First-principles data

SCAN+rVV10 run on InAl9Sb10 in P1, Ti substituting for Al (site 9 of 9), 1 in 18 finished: substitution energy = 1.02 eV
HSE06 run on Au₂GaSn₂ in Cmc2₁, Al_Ga center, 1 in every 6 substituted finished: substitution energy = -0.16 eV
HSE06 run on Ta₂Nb₄As₃P₃ in C2, Sb_P center (next to 3 Nb and 3 Ta), 1 in every 9 substituted (remark: doubtful: it includes the strain energy of another functional's geometry) finished: substitution energy = 2.57 eV
r²SCAN run on Ag₅Al₆ in C2/m, Ge_Al center (next to 2 Ag and 10 Al), 1 in every 18 substituted finished: substitution energy = 0.56 eV
PBEsol run on Eu₂OI₂ in Ibam, Cl_O center, 1 in every 6 substituted (remark: doubtful) finished: substitution energy = 2.61 eV
r²SCAN run on ordered Sn₀.₅Ge₀.₅ in P4̄m2, Sb_Sn center (site 1 of 2), 1 in every 16 substituted (remark: doubtful) finished: substitution energy = 0.26 eV
r²SCAN+D3(BJ) run on Pt₂CuS₄ in P2/m, Zn_Cu center, 1 in every 4 substituted finished: substitution energy = -0.25 eV
PET-OMat-S (machine-learned potential) run on skutterudite IrP₃ in Im3̄, Pb_P center, 1 in every 24 substituted finished: substitution energy = 3.14 eV
HSE06 run on LuScS2Br2, Se substituting for Br (next to 2 Lu) in a sheet, 1 in 12 finished: substitution energy = 2.40 eV
PBEsol run on CaLa₃Ti₄O₁₂ in Pm, S_O center (site 7 of 8), 1 in every 24 substituted finished: substitution energy = 4.46 eV
HSE06 run on Sr3PtPd8 in C2/m, Cd substituting for Pd (7-fold site), 1 in 24 finished: substitution energy = -0.57 eV
r²SCAN run on Ta₄ZnGaC₂ in P6̄m2, Ge_Ga center, 1 in every 4 substituted (remark: doubtful) finished: substitution energy = 0.33 eV